Simulation summary

Zn7Ga2 (P-31m) by r²SCAN => average atomic basin volume of zinc from Bader analysis 14.7 Å³, average atomic basin volume of gallium from Bader analysis 16.5 Å³
Rh7Ir2 (P-31m) by r²SCAN => average atomic basin volume of rhodium from Bader analysis 13.5 Å³, average atomic basin volume of iridium from Bader analysis 14.9 Å³
ErNiGe3 (Cmmm) by r²SCAN => average atomic basin volume of erbium from Bader analysis 15.9 Å³, average atomic basin volume of nickel from Bader analysis 13.9 Å³, average atomic basin volume of germanium from Bader analysis 19.3 Å³
ScHfFeRu (F-43m) by r²SCAN => average atomic basin volume of scandium from Bader analysis 10.0 Å³, average atomic basin volume of hafnium from Bader analysis 14.0 Å³, average atomic basin volume of iron from Bader analysis 17.1 Å³, average atomic basin volume of ruthenium from Bader analysis 22.9 Å³